[HSE06] Zn2Si (Fm-3m): calculated electronic band gap = 0.00 eV